Zr₂N₂O (#1), under uniaxial strain of -3% in the [001] direction
functional: CHGNet 0.3.0 (machine-learned potential)
E(ε) − E(0): 3.777 meV/atom
uniaxial tensile stress (negative in compression): -3.126 GPa

CuSb₄AlTe₈ (#12), under uniaxial strain of -1% in the [010] direction
functional: DFT (LDA)
E(ε) − E(0): 0.491 meV/atom
uniaxial tensile stress (negative in compression): -0.623 GPa

ordered Cd₀.₆Hg₀.₄Te (#160), +2% biaxial strain in (100), no Poisson relaxation
functional: Stillinger-Weber (force field)
E(ε) − E(0): 8.082 meV/atom
average of the two in-plane principal stresses (tension taken as positive): 1.841 GPa

Al-V compound AlV (#187), under biaxial strain of +1.5% in the (0001) plane
functional: MACE-MPA-0 (machine-learned potential)
E(ε) − E(0): 5.280 meV/atom
average of the two in-plane principal stresses (tension taken as positive): 3.765 GPa

Co3NiCu2 (Cm), +2% uniaxial strain along [010], other dimensions held
functional: MACE-MPA-0 (machine-learned potential)
E(ε) − E(0): 4.209 meV/atom
uniaxial tensile stress (negative in compression): 5.769 GPa

IrHfCaSrO₆ (#82), under uniaxial strain of +0.75% in the [100] direction
functional: MACE-MPA-0 (machine-learned potential)
E(ε) − E(0): 0.327 meV/atom
uniaxial tensile stress (negative in compression): 1.085 GPa

Zr2N2S (P63/mmc), +1.5% uniaxial strain along [1-100]
functional: PET-MAD-S 1.6 (machine-learned potential)
E(ε) − E(0): 1.459 meV/atom
uniaxial tensile stress (negative in compression): 2.228 GPa

α-Ti, under biaxial strain of -1.6% in the (10-10) plane
functional: MEAM (force field)
E(ε) − E(0): 5.315 meV/atom
average of the two in-plane principal stresses (tension taken as positive): -3.077 GPa